Simulation summary

As on Ga's site with added H near the interface of Al2O3 on cation-terminated In0.5Ga0.5As(001), 9.3 Å into the In0.5Ga0.5As from interface 2, the lower cation-terminated (001) face of In0.5Ga0.5As against Al2O3 by hybrid DFT (HSE06) (remark: one site in one model; the passivant doesn't stay bonded at the defect; not checked against measurements) => H dissociation energy to an interstitial site 7.3 Å into In0.5Ga0.5As, EF at EV of In0.5Ga0.5As (positive if bound) 0.35 eV, ΔEb (positive if bound) with respect to H_i 7.3 Å deep in the In0.5Ga0.5As, EF at midgap(In0.5Ga0.5As) 0.75 eV, binding energy of H (positive for bound) referenced to the H interstitial 7.3 Å deep in In0.5Ga0.5As, EF at the conduction-band minimum of In0.5Ga0.5As 0.94 eV